Simulation summary

Compound & Symmetry & Case & Functional & Work function Φ [eV] \\
\hline
Sc2ZrO & P63/mmc & (10-10) surface, 13.6 Å film & PBEsol & 3.1 \\